When ReUB3 (space group No. 194) is calculated with r2SCAN meta-GGA, the maximum ρλ over the transport axes is 34.4 ×10⁻¹⁶ Ω m².

When CuLiCs2Cl6 (space group No. 139) is calculated with r2SCAN + spin-orbit coupling, the spin splitting ΔE_VB is 0.00 meV, the coefficient α of the SOC-induced valence-band spin splitting is 0.00 eV Å, the conduction-band spin splitting is 0.00 meV and the spin-splitting coefficient α_CB is 0.00 eV Å.

When Cs3GdV2O8 (space group P-3m1) is calculated with r2SCAN meta-GGA, the electron band mass is 1.30 m0.

When La4SbPTe2 (space group No. 10) is calculated with r2SCAN+rVV10, the maximum ρλ over the transport axes is 29.2 ×10⁻¹⁶ Ω m².

When MnC4N6 (Mn(dca)2) (space group No. 58) is calculated with r2SCAN meta-GGA, the per-atom electron population of the occupied Mn(3d) states is 5.2, the Mn 3d-band center vs. VBM (occupied states) is -1.87 eV, the per-atom electron population of the occupied C(2p) states is 1.8, the C 2p-band center vs. VBM (occupied states) is -5.15 eV, the per-atom electron population of the occupied N(2p) states is 3.5 and the N 2p-band center vs. VBM (occupied states) is -4.52 eV.

When Y5FrS8 (space group No. 12) is calculated with r2SCAN+rVV10, the atomic volume is 27.1 Å3/atom.

We ran r2SCAN meta-GGA on Ba2NiZn4 (space group I4/mmm) and found that its elastic stiffness constant C11 is 95.0 GPa, its elastic stiffness constant C12 is 7.5 GPa, its elastic stiffness constant C13 is 16.4 GPa, its elastic stiffness constant C33 is 59.7 GPa, its elastic stiffness constant C44 is 4.0 GPa and its elastic stiffness constant C66 is 17.3 GPa.

When CrKSe2 (space group No. 160) is calculated with r2SCAN meta-GGA, the atomic volume is 23.6 Å3/atom.